Simulation summary

crystal; space group; method; surface energy [J/m²]
(101) Sc5SbTe5 surface; C2/m, monoclinic; DFT (r2SCAN); 0.42
(001) Li2RuO3 surface; C2/m, monoclinic; DFT (r2SCAN); 1.05